In3PAsSb (space group Pm) (-3.6% strain along the [100] axis, no transverse cell relaxation) was studied in SOGGA, where its reflectance at 589 nm equals 40.82 %, its refractive index at 589 nm equals 4.027, its refractive index at 193 nm equals 0.888 and its extinction coefficient at 193 nm equals 2.271.
FeBi2O6 (iron bismuth oxide) (space group Pnnm) was studied in DFT (PBEsol), where its reflectance at 589 nm equals 32.13 %, its refractive index at 589 nm equals 2.862, its extinction coefficient at 589 nm equals 1.398, its refractive index at 193 nm equals 1.844 and its extinction coefficient at 193 nm equals 1.465.
intermetallic TaW5Mo4 (space group P4/mmm) (-1.5% (001) biaxial strain) was studied in r2SCAN-L, where its reflectance at 589 nm equals 58.19 %, its refractive index at 589 nm equals 3.662, its extinction coefficient at 589 nm equals 3.647, its refractive index at 193 nm equals 1.073 and its extinction coefficient at 193 nm equals 3.256.
D022 NbAl3 was studied in TM, where its reflectance at 589 nm equals 53.11 %, its refractive index at 589 nm equals 4.674, its extinction coefficient at 589 nm equals 2.771, its refractive index at 193 nm equals 1.294 and its extinction coefficient at 193 nm equals 3.265.
Within r2SCAN meta-GGA, HfC12 (hafnium carbide) (space group Fm-3m) is found to have a reflectance at 589 nm of 63.63 %, a refractive index at 589 nm of 2.819, an extinction coefficient at 589 nm of 4.052, a refractive index at 193 nm of 1.383 and an extinction coefficient at 193 nm of 1.980.
Within r2SCAN meta-GGA, CaMoO3 (calcium molybdenum oxide) (space group I4/mcm) (fixed SrMoO3 cell) is found to have a reflectance at 589 nm of 68.31 %, a refractive index at 589 nm of 0.235, an extinction coefficient at 589 nm of 1.200, a refractive index at 193 nm of 2.216 and an extinction coefficient at 193 nm of 0.471.
CaZrPb2O6 (calcium zirconium lead oxide) (space group F-43m) (fixed CaTiPb2O6 cell) was studied in HSE06+BSE, where its reflectance at 589 nm equals 16.35 % and its refractive index at 589 nm equals 2.358.
intermetallic Ti2Co3Ni2Al3 (space group P4mm) (at a pressure of 6 GPa) was studied in r2SCAN meta-GGA (remark: doubtful: the cells may be in different spin or electronic states, so their differences needn't come from the stated change), where its reflectance at 589 nm equals 43.93 %, its refractive index at 589 nm equals 3.190, its extinction coefficient at 589 nm equals 2.281, its refractive index at 193 nm equals 1.683 and its extinction coefficient at 193 nm equals 2.185.
Ta2B (tantalum boride) (space group I4/mcm) was studied in r2SCAN-L, where its reflectance at 589 nm equals 50.53 %, its refractive index at 589 nm equals 3.916, its extinction coefficient at 589 nm equals 2.739, its refractive index at 193 nm equals 2.489 and its extinction coefficient at 193 nm equals 2.108.
Within rev-vdW-DF2, Pd3TeSSe4 (space group P3m1) is found to have a reflectance at 589 nm of 75.12 %, a refractive index at 589 nm of 2.032, an extinction coefficient at 589 nm of 4.845, a refractive index at 193 nm of 1.647 and an extinction coefficient at 193 nm of 1.139.
Within DFT (PBEsol), SnSi5C2 (space group Pmm2) (+3.6% shear strain between [010] and [100]) is found to have a reflectance at 589 nm of 65.01 %, a refractive index at 589 nm of 3.392, an extinction coefficient at 589 nm of 4.414, a refractive index at 193 nm of 0.798 and an extinction coefficient at 193 nm of 2.615.
K2MgCl2I2 (space group I4/mmm) (at a pressure of 1.5 GPa) was studied in G0W0+BSE, where its reflectance at 589 nm equals 9.256 % and its refractive index at 589 nm equals 1.875.